Simulation summary

| Crystal | Symmetry | System | Theory | Remark | Isotropic ²⁷Al hyperfine coupling a [MHz] | Axial ²⁷Al hyperfine coupling b (A∥ = a + 2b) [MHz] |
|---|---|---|---|---|---|---|
| wurtzite AlN | - | complex formed by titanium replacing aluminum and gallium replacing aluminum (TiAl–GaAl), charge 0, spin 1/2, about C1 symmetry, nucleus: Al with 4 N at 1.88 to 1.90 Å, 3.0 Å from the atom with the most spin | DD-PBE0 on HSE06 geometries | the isotropic part lacks core polarization | 9.64 | 0.65 |
| θ-Al2O3 | C2/m | F on O's site next to Hf on Al's site, charge -1, spin 1/2, on the O site with 3 Al at a mean 1.83 Å and the Al site with 6 O at a mean 1.93 Å, about C1 symmetry, nucleus: Al with 6 O at 1.85 to 1.98 Å, 3.15 Å from the atom with the most spin | DD-PBE0 on HSE06 geometries | the isotropic part lacks core polarization | 28.4 | 1.11 |